Computed values

Within r2SCAN+rVV10, Pt2SnO6 in P-31m is found to have a volume of 12 Å³ per atom.

CsNi3Sc12Ge3Te12 in P-62m was studied in r²SCAN, where its volume equals 28 Å³ per atom.

CaAg3Ti4O12 in Im-3 was studied in r²SCAN, where its volume equals 11 Å³ per atom.

Fe4GeBAs in P4/mbm was studied in r²SCAN, where its volume equals 12 Å³ per atom.

Within r²SCAN, AcInGe in Cmcm is found to have a volume of 30 Å³ per atom.

Ba3Ca2As3 in P63/mcm was studied in r2SCAN+rVV10, where its volume equals 32 Å³ per atom.

Within HSE06, CaZn4Al10Te20 in I-4 is found to have a volume of 32 Å³ per atom.

TaVB3 in Cmcm was studied in r²SCAN, where its volume equals 9 Å³ per atom.

YThCu6Be4 in P6/mmm was studied in r²SCAN, where its volume equals 14 Å³ per atom.

RhBi3 in Pnma was studied in r²SCAN, where its volume equals 28 Å³ per atom.

Within r²SCAN, Ca9As2S6 in P-31m is found to have a volume of 26 Å³ per atom.

Ta2V2WMo2As2 in I4/mmm was studied in r2SCAN+rVV10, where its volume equals 16 Å³ per atom.

KNi10Ge5 in P4/mmm was studied in r²SCAN, where its volume equals 14 Å³ per atom.

SrCa4Ni18 in R3m was studied in r²SCAN, where its volume equals 15 Å³ per atom.

Within r2SCANh, Ca24Sn4O31S in P4mm is found to have a volume of 15 Å³ per atom.

BaHgTe2 in I4/mcm was studied in r2SCAN+rVV10, where its volume equals 33 Å³ per atom.